## amorphous In-Ga oxide (In:Ga = 1:1), O atom (neighbours Ga at 1.82 Å (which has 4 O), Ga at 1.87 Å (5 O), In at 2.19 Å (5 O); 2.65 Å from the defect) at interstitial H (charge -1; as H on metal; nearest metals In at 1.8 Å, Ga at 2.9 Å, Ga at 3.0 Å, Ga at 3.2 Å and Ga at 3.3 Å)
HSE06 on r²SCAN geometries results
remark: such values missed their lab check; a learned potential made the glass; usually not the lowest form at this charge; the sign means little, as η is near 1
¹⁷O C_Q: 5.83 MHz
asymmetry parameter of the nuclear quadrupole interaction: 0.98

## gas-phase reaction Mn(C5Me5)2 → Mn(C5Me5) + C5Me5
a collision-limit estimate on ωB97M(2)//PBE0-D3(BJ) results
remark: not checked against measurements; the functionals disagree widely; far from the other functionals
common logarithm of an upper bound on the high-pressure-limit rate constant in s⁻¹ at 200 °C: -26.6
common logarithm of an upper bound on the high-pressure-limit rate constant in s⁻¹ at 300 °C: -18.2
common logarithm of an upper bound on the high-pressure-limit rate constant in s⁻¹ at 400 °C: -12.4

## copper [#225], decohesion at a (111) layer of aluminum atoms substituting for copper, 1 Al per primitive in-plane unit cell (planar density 18.09 × 10¹⁴ cm⁻²), electrically neutral cell, fracture plane between layers originally 2.06 Å apart
r²SCAN+rVV10 on r²SCAN geometries results
remark: not checked against measurements
ideal work of separation to form two relaxed surfaces: 3.01 J/m²

## zinc-blende GaP [F-43m], vacancy of Ga next to interstitial H, charge -2, C3v symmetry, local vibrational mode: the 3rd highest of 3, mostly of atoms other than the defect's H, in a phonon gap
HSE06 at r²SCAN's lattice results
remark: its lab check passed, but had no case like this
harmonic vibrational frequency (64-site supercell, single k-point): 271 cm-1

## amorphous InGaZnO4 with 6.9 OH/nm², band of the antisymmetric C-H stretch of CH3 bonded to Sn (4 modes per cell) at the reacting site after the step O-SnMe3* + H2O → O-SnMe2(OH)* + CH4 (earlier: SnMe4 binds at O-H and loses Me as CH4), 1.2 nm² supercell
rev-vdW-DF2 results
remark: one small patch, and a learned potential made the glass; the product may have lower forms
average length of the bonds undergoing the stretching vibration: 1.099 Å

## diffusion of the Mo vacancy along the coincidence interface of tetragonal MoSi2(110) with Ti-terminated TiN(111), lattices matched 4:9 by surface cells, in-plane rotation 0.1°, TiN lattice strained to fit by 0.9% and 0.6%
PBEsol results
remark: the same calculation in r2SCAN missed its lab check; an idealized interface
migration barrier along [-111]: 4.06 eV
in-plane diffusion barrier ⊥ [-111]: 4.06 eV
excess migration barrier over bulk for the easiest direction: -1.56 eV
migration barrier in the easiest direction minus the bulk's, plus the segregation energy: -3.35 eV

## atomic Cl adsorbed on Ru/Si-terminated CsCl-type RuSi(110) precovered with 2.1 tmm per nm², 0.97 nm² cell, tmm: trimethylenemethane
RPBE//rev-vdW-DF2 results
remark: the same calculation in rev-vdW-DF2 missed its lab check on clean surfaces
E_ad (negative = bound): -2.77 eV
ΔΔE_ads vs. clean surface (positive = weaker binding): -0.25 eV

## TaC [Fm-3m], He trapped at a vacancy of C, He next to 3 Ta and 3 C
r²SCAN results
Bader charge on He: -0.14 e
Bader atomic volume of helium: 4.3 Å3

## acid hydrolysis of the Si-O bond of Si(CH2CH2CF3)(OH)2-OSiH3 by H3O⁺ in water (cluster model of a low-k film or silane monolayer), 3 additional explicit water molecules, 1 M etchant, associative mechanism
LC-ωPBE-D3(BJ)/SMD//B3LYP-D4 results
remark: this method missed its lab check; the change with temperature is unreliable; probably too high, as the hydronium must stay beside the bond
log10(k_Eyring/s⁻¹) per bond at 80 °C with 1 mol/L etchant: -3.5
log10(k_Eyring/s⁻¹) per bond at 160 °C with 1 mol/L etchant: -2.6

## Pmc21 MgZnO2 doped with 1.3×10^21 cm^-3 Al on Mg sites (6.25% substitution), ordered alloy supercell, periodic charge-neutral doping, pristine r2SCAN lattice constants, SOC not included
LAK on r²SCAN geometries results
remark: not checked against measurements
electron–dopant scattering potential (rms matrix element × cell volume) for states 0.74 Å⁻¹ apart and 1.26 eV from the band edge: 26 eV Å³

## ordered Hf0.5Zr0.5O2 [#7], complex formed by a tantalum-for-hafnium substitution and a magnesium-for-hafnium substitution, polar orthorhombic phase, Hf and Zr in alternate (001) planes, charge -1, atom: O with 1 Ta at 1.87 Å, 1 Zr at 2.22 Å and 1 Mg at 2.28 Å, 1.9 Å from the defect
r²SCAN ΔSCF results
remark: such values missed their lab check
ΔE_B(O 1s) relative to the same site in the perfect lattice: 0.11 eV
ΔE_B(O 1s) relative to the perfect-crystal O site average: -0.11 eV
initial-state component of the oxygen 1s XPS chemical shift, referenced to the same crystallographic site in the defect-free host: 0.26 eV
final-state term of the O 1s CLS (referenced to the equivalent site in the defect-free bulk): -0.15 eV

## amorphous Ga2O3, interstitial H (charge 0; as H on metal; nearest metals Ga at 1.8 Å, Ga at 1.9 Å, Ga at 2.4 Å, Ga at 2.9 Å and Ga at 3.0 Å)
HSE06 results
remark: not checked against measurements; a learned potential made the glass; the structure isn't a minimum in HSE06
energy gained per defect on disproportionation into the two neighbouring charge states, positive if this form is never stable, hydride only at -1: 2.37 eV

## gaseous Co(iPr-amd), name: (N,N'-diisopropylacetamidinato)cobalt
G0W0@ωB97X-D3(BJ)//ωB97X-D3(BJ) results
remark: not checked against measurements
vertical ionization energy from occupied level 25 (counted from the HOMO, degenerate levels as one): 15.6 eV
vertical ionization energy from occupied level 26 (counted from the HOMO, degenerate levels as one): 16.4 eV
vertical ionization energy from occupied level 27 (counted from the HOMO, degenerate levels as one): 17.0 eV
vertical ionization energy from occupied level 28 (counted from the HOMO, degenerate levels as one): 18.4 eV
vertical ionization energy from occupied level 29 (counted from the HOMO, degenerate levels as one): 19.8 eV
vertical ionization energy from occupied level 30 (counted from the HOMO, degenerate levels as one): 22.0 eV

## CH3OH adsorbate on Ir(111) precovered with acetylacetonate (acac) at an areal density of 1.9 nm⁻², 1.61 nm² cell, acac: acetylacetonate
RPBE//rev-vdW-DF2 results
remark: the same calculation in rev-vdW-DF2 missed its lab check on clean surfaces
E_ad (negative = bound): 0.10 eV

## amorphous In-Ga oxide (In:Ga = 1:5), O atom (bonded to 1 In and 2 Ga; to 2 In and 2 Ga without the defect; 3.22 Å from the defect) at an O vacancy (charge +2; the missing O was bonded to 3 Ga; nearest metals Ga at 2.1 Å, Ga at 2.5 Å, Ga at 2.8 Å, Ga at 3.1 Å and Ga at 3.2 Å)
r²SCAN results
remark: such values missed their lab check; a learned potential made the glass
¹⁷O C_Q: 4.68 MHz
asymmetry parameter of the nuclear quadrupole interaction: 0.57

## Cu at the coincidence interface of Mo(110) with Si-terminated 3C-SiC(111), one solute atom per 0.84 nm², matched at 6:5 surface cells, rotated by 19.5°, SiC strained by 2.3% and 0.2%
r²SCAN results
remark: not checked against measurements; an idealized interface, with no sites tried inside the SiC
free-surface segregation energy in molybdenum, solute on the Mo fracture surface, referenced to a bulk substitutional site (negative if bound): -1.25 eV

## β-phase Si3N4(0001) at coverages of 6.0 NH2 nm⁻² and 6.0 NH nm⁻², reaction N-H* + N-AlMe(OiPr)* → (N)2Al(OiPr)* + CH4 (later ligand exchange; following N-H* + AlMe2(OiPr) → N-AlMe(OiPr)* + CH4; the grafted Al is bonded to one N and two NH2 of the surface), 1.50 nm² surface cell
transition-state theory on RPBE//r²SCAN+rVV10 results
remark: r2SCAN+rVV10 missed its lab check on barriers; a higher saddle may lie on the way; other bonds change too
decimal log of the per-second rate constant for surmounting the reaction barrier at 100 °C: 3.8
decimal log of the per-second rate constant for surmounting the reaction barrier at 200 °C: 5.8
decimal log of the per-second rate constant for surmounting the reaction barrier at 300 °C: 7.1
decimal log of the per-second rate constant for surmounting the reaction barrier at 400 °C: 8.0

## hafnium(IV) carbide [#225], cobalt diffusing by the vacancy mechanism, occupying the Hf lattice site, associated with a missing Hf atom
r²SCAN results
q_Bader(Co) at the transition state: 0.63 e
Co magnetic moment at the saddle point: 1.57 Bohr magnetons
transition-state relaxation volume: 3.2 Å3
nearest cobalt-carbon distance at the transition state: 2.04 Å

## SiH3CH3* → CH3* + SiH3* on C54-TiSi2(111) (Si-terminated) with 17.6 Ti/nm² preadsorbed, 1.36 nm² surface supercell
RPBE//rev-vdW-DF2 results
remark: the program warned about an electronic state; an adsorbed state may be short-lived; the barrier may be far too high, as the path may not begin at the reactant's lowest pose; the path may rise further; only an estimate, as no saddle converged; further bonds break past the saddle
reverse barrier height, E_b,rev, from products at infinite separation on the surface: 1.89 eV

## reaction Ni(iPr-amd)2(g) + Al(C2H5)3(g) → NiAl(s) + 2 CH3CH(CH3)NC(CH3)NC(CH3)CH3(g) + 3 C2H4(g) + 5/2 H2(g), iPr-amd: N,N'-diisopropylacetamidinate
ωB97M-V with measured sublimation enthalpies and rev-vdW-DF2's formation energy of the solid results
remark: this method missed its lab check
change in enthalpy on reaction, ΔH, at 298 K: 1.82 eV

## N on Si's site with added H near the interface of Si3N4 on Si(001), 4.3 Å into the Si from interface 1
HSE06 results
remark: one site in one model; the passivant doesn't stay bonded at the defect; not checked against measurements
binding energy with respect to atomic H (positive = exothermic binding), q = 0 → 0: 3.03 eV
E_b vs. free H atom (E_F at Si midgap, positive if bound): 2.42 eV
binding energy E_b with respect to a free H atom (E_F at the Si CBM, E_b > 0 if bound): 2.75 eV

## Ba,W-codoped polar orthorhombic HfO2 (Pca2₁) with 3.12% Ba and 3.12% W on the cation sites, fully relaxed, single Hf30BaWO64 SQS
r²SCAN+rVV10 results
⟨Z*⟩ of Ba: 2.94 e
⟨Z*⟩ of Hf: 5.22 e
⟨Z*⟩ of W: 6.64 e
⟨Z*⟩ of O: -2.60 e

## a-InGaZnO (In:Ga:Zn = 4:1:1), O atom (bonded to 3 In and 1 Ga at 1.87 to 2.45 Å), sample 7, generated by quenching, no defect introduced
LAK on r²SCAN geometries results
remark: such values missed their lab check; a learned potential made the glass
¹⁷O C_Q: 3.02 MHz

## W interstitial in a-Si4O5N2, net charge +1, mean of the cells
r²SCAN results
remark: not checked against measurements; a learned potential made the glass; an electronic state is unsure
E_m for migration 10 Å away from the lowest-energy site: 3.48 eV